Calculated properties

DD-r²SCAN gives Fe on Al's site in rhombohedral LaAlO3 [R-3c] (in its lowest form at each charge) (remark: rough, as the host's stress is far from linear; the supercell may bias an open shell's anisotropy; not checked against measurements) a strain derivative of the defect formation energy, dE_f/dε, for biaxial tension in the (001) plane, q = -1, E_F at the VBM of -268 meV/% and a dE_f/dε (uniaxial stress ∥ [100], tensile ε > 0, q = -1, E_F = E_VBM) of -63 meV/%.
DD-PBE0 on HSE06 geometries predicts that B_Al-Be_Al in wurtzite AlN (charge 0, spin 1/2, about C1 symmetry, nucleus: N with 1 B at 1.67 Å and 3 Al at 1.93 to 1.94 Å, 2.5 Å from the atom with the most spin) has an a_iso(¹⁴N) of 15.2 MHz, a nitrogen-14 anisotropic hyperfine parameter (A∥ − a)/2 of 4.74 MHz, an e²Qq/h (¹⁴N) of 1.58 MHz and a spin density integrated over the atom's Voronoi cell of 0.087 electrons.